{"formula": "PdC10N2H8Br2Cl2", "sg": "P-1", "xc": "r2SCAN+rVV10", "Br quadrupolar coupling magnitude [MHz]": 567, "highest nuclear quadrupole resonance frequency of bromine [MHz]": 284, "main component V_zz of the EFG tensor at Cl [×10²¹ V/m²]": 18.3, "Cl quadrupolar asymmetry parameter η_Q": 0.13, "Cl quadrupolar coupling magnitude [MHz]": 36.2, "highest nuclear quadrupole resonance frequency of chlorine [MHz]": 18.2}
{"formula": "Co₂FeV₃(PO₄)₆", "sg": "No. 1", "xc": "r2SCAN+U", "V/N [Å³/atom]": 11.9}
{"formula": "Ba₃Mg₄Zn₄", "sg": "No. 71", "xc": "r²SCAN", "per-atom electron population of the occupied Ba(5p) states": 6.0, "band center ε_5p − E_F of occupied Ba states [eV]": -14.02, "per-atom electron population of the occupied Zn(3d) states": 10, "band center ε_3d − E_F of occupied Zn states [eV]": -7.33}
{"formula": "ScCu4Au", "sg": "F-43m", "xc": "r²SCAN", "Sc 3d contribution to N(E_F) in states per eV per Sc atom": 1.00, "Cu 3d contribution to N(E_F) in states per eV per Cu atom": 0.18, "Au 5d contribution to N(E_F) in states per eV per Au atom": 0.038}
{"formula": "SrLa₂F₈", "sg": "No. 8", "xc": "HSE06", "calculated direct gap E_g^dir [eV]": 9.03, "calculated band-gap energy (incl. SOC) [eV]": 8.93}
{"formula": "PbPaUS₆", "sg": "No. 163", "xc": "HSE06", "calculated electronic band gap [eV]": 1.42}
{"formula": "Bi(BF₄)₃", "sg": "No. 176", "xc": "r²SCAN", "calculated electronic band gap [eV]": 6.76}
{"formula": "Zr₅Ga₆", "sg": "No. 65", "xc": "r²SCAN", "elastic modulus c11 [GPa]": 223, "elastic modulus c12 [GPa]": 51.7, "elastic modulus c13 [GPa]": 102, "elastic modulus c22 [GPa]": 272, "elastic modulus c23 [GPa]": 68.1, "elastic modulus c33 [GPa]": 158}
{"formula": "La8Ir5Pt", "sg": "I-4", "xc": "r²SCAN", "average Bader volume of La [Å^3]": 22.3, "average Bader volume of Ir [Å^3]": 31.4, "average Bader volume of Pt [Å^3]": 31.4}
{"formula": "Li₄CrW₂SbO₁₂", "sg": "No. 1", "xc": "r2SCAN+U", "electron DOS mass m_de [m_e]": 0.82, "effective density of states for electrons at T = 300 K [cm⁻³]": 1.9e+19, "gap to the next-higher conduction band in the same spin channel [eV]": 0.48, "hole effective mass [m_e]": 4.5, "hole DOS effective mass [m_e]": 6.2, "N_v at 300 K [cm⁻³]": 3.9e+20}
{"formula": "C14H12CdN8S2", "sg": "C2/c", "xc": "r2SCAN+rVV10", "elastic shear modulus [GPa]": 5.0, "Young's modulus E [GPa]": 13.7, "ν": 0.36, "crystallographic density D_x [g/cm3]": 1.89, "bulk modulus of elasticity [GPa]": 16.2, "Ranganathan–Ostoja-Starzewski anisotropy index": 1.6}
{"formula": "Zn₂Sb", "sg": "No. 12", "xc": "r²SCAN", "Zn 3d contribution to N(E_F) in states per eV per Zn atom": 0.009, "Sb 5s contribution to N(E_F) in states per eV per Sb atom": 0.023, "Sb 5p contribution to N(E_F) in states per eV per Sb atom": 0.56}